formula & space group & functional & result \\
\hline
Co$_6$PdPt & Fm$\bar{3}$m, cubic & DFT (PBEsol) & max. atomic moment 1.78 Bohr magnetons; spontaneous magnetization 1.37 T; magnitude of the spin polarisation P at the Fermi energy 75 %; FM stabilisation energy against the most favourable competing order 122 meV per magnetic atom \\
BaU2O6 & Pbcn & r2SCAN+U & shear modulus G 36 GPa; E 92 GPa \\
Ta$_2$VNi$_6$Ga$_3$ & Immm, orthorhombic & r2SCAN meta-GGA & magnetization M 0.00 μB per atom \\
WNiRu & Cmcm & r2SCAN meta-GGA & average volume per atom 13.5 Å^3/atom \\